DFT results

Task: estimate the ωB97M-V/SMD//B3LYP-D4 result for the third transition state in the aqueous cleavage of the Si-N bond of Si(NH2)2F-NHSiH3 (a cluster model of silicon nitride) by two HF (3 further explicit waters, etchant at 1 mol/L, its parts already together, associative path; at this point: Si-F forms).
Answer: bond order (Wiberg) of the Si–N linkage to the departing fragment 0.79, net atomic charge of the silicon centre from intrinsic atomic orbitals 1.90 e, IAO charge on the leaving N -1.20 e and Si-F Wiberg bond order (forming bond) 0.08

Task: estimate the harmonic transition-state theory on rev-vdW-DF2 result for the reaction CH3C* → CH3* + C* on Si-terminated IrSi(011) (axes b < a < c) (remark: this method missed its lab check on barriers).
Answer: lg(k_fwd/s⁻¹) at 200 °C -9.3, lg(k_fwd/s⁻¹) at 300 °C -5.4, lg(k_fwd/s⁻¹) at 400 °C -2.7 and common logarithm of the rate constant of the back reaction in s⁻¹ per site, at 300 °C and unit coverages -1.4

Task: estimate the DFT (r2SCAN) result for an O atom (bonded to 1 In, 1 Ga and 1 Zn; 2.77 Å from the defect) at an O vacancy holding two H (charge 0; as two H on metals; the missing O was bonded to 1 In, 1 Ga and 1 Zn; nearest metals Zn at 1.5 Å, Ga at 2.0 Å, In at 2.2 Å, Ga at 2.8 Å and Zn at 3.7 Å) in amorphous In-Ga-Zn oxide (In:Ga:Zn = 2:1:1) (remark: such values missed their lab check; a learned potential made the glass).
Answer: C_Q(¹⁷O) 3.83 MHz and η_Q 0.46

Q: What does RPBE on r²SCAN geometries give for Si diffusion by exchange with a vacancy in niobium(III) nitride (P-6m2, No. 187) (on the N sublattice, in a pair with one N vacancy) (remark: not checked against measurements)?
A: The impurity–vacancy binding energy (positive if attractive) is 0.33 eV.

Q: What does ωB97M-V//ωB97X-D3(BJ) give for the gas-phase dissociation MoCl(NCMe)2⁻ (rearranged) → Mo(NCMe)2⁻ + Cl (NCMe: acetonitrile) (remark: not checked against measurements; spin-contaminated)?
A: The ΔE_diss(0 K) is 5.89 eV.

Q: What does CCSD(T)//ωB97X-D3(BJ) give for gaseous CrO (name: chromium monoxide) (remark: spin-contaminated)?
A: The adiabatic IE is 8.12 eV.

Task: estimate the transition-state theory on ωB97M-V//r²SCAN+rVV10 result for the reaction O-H* + Ru(EtCp)(dmpd) → O-Ru(EtCp)* + Hdmpd (Ru(EtCp)(dmpd) = (2,4-dimethylpentadienyl)(ethylcyclopentadienyl)ruthenium) on a-Ta₂O₅ slab with 4.7 surface OH per nm² (10 Pa gas pressure, 1.27 nm² cell) (remark: r2SCAN+rVV10 missed its lab check on sticking probabilities; a lower path may exist; one patch of a glass that a learned potential made; the saddle may be that of another motion; the slab has a lower form; with estimated vibrations).
Answer: activation energy for reaction out of the adsorbed state from the Arrhenius equation at 250 °C 0.77 eV, log10 k_fwd (k_fwd in s⁻¹, adsorbed reactant) at 250 °C 5.5, log10 of the backward rate constant (s⁻¹) at 250 °C 10.8 and log10 of the site-normalized forward reaction rate in s⁻¹ at 250 °C, treating the reaction as irreversible 4.0

Q: What does ωB97X-D3(BJ) give for the reactant complex of the gas-phase reaction HfI4 + cyclo[NHSiH2NHSiH2] → Hf(cyclo[NSiH2NHSiH2])I3 + HI (singlet; second reactant: a molecular model of a silazane ring of two Si; surface modeled: silicon nitride)?
A: The Hf-I bond length (bond that breaks during the reaction) is 2.70 angstrom, the Mayer bond order of the reaction's scissile Hf–I bond is 1.09, the H-N bond length (bond that breaks during the reaction) is 1.02 angstrom, the Mayer bond order of the reaction's scissile H–N bond is 0.89, the Hf–N separation for the bond created by the reaction is 2.31 angstrom and the MBO(Hf–N) for the bond formed during the reaction is 0.44.

Task: estimate the r²SCAN+rVV10 with HSE06 band edges result for Coᵢ in B3 aluminium antimonide (remark: a lower state may be missing).
Answer: no-phonon line energy for hole trapping by the defect in charge state 0 1.21 eV, relaxation energy for hole capture in charge state 0 0.08 eV and PL band width W(300 K) for hole capture by the 0 state 0.16 eV

Task: estimate the DFT (PBEsol) result for monoclinic (P21/c) Hf0.5Zr0.5O2 with Al on 6.25% of the cation sites, Ge on 3.12% of the cation sites and compensating vacancies on 1.56% of the O sites (stress-free, one quasi-random Zr15Hf14Al2GeO63 cell).
Answer: average clamped static dielectric constant 19.2, smallest principal component of the clamped static dielectric tensor 16.7, intermediate principal value of the clamped static dielectric tensor 19.5 and largest principal static dielectric constant at fixed strain 21.3

Task: estimate the HISS result for As_O in monoclinic gallium sesquioxide (3-coordinate O site, mean O–Ga bond length 1.91 Å, spin-only moments 0 μB (charge +3) and 1 μB (charge +2), charge +3 in a higher-lying local minimum) (remark: it has rearranged away from the named sites; one charge is never the lowest (negative U); such values missed their lab check).
Answer: E_em^vert (e⁻ capture, initial q = +3) 0.15 eV and E_abs for electron photoemission to the conduction band from q = +2 (vertical) 4.43 eV

Q: What does RPA+rSE@PBEsol//r²SCAN+rVV10 give for RuCp2 adsorbed on bare α-Al2O3(0001) (coverage 0.73 × 10¹⁴ cm⁻², molecular state) (remark: not checked against measurements)?
A: The electronic adsorption energy ΔE_ads, exothermic negative is -1.27 eV.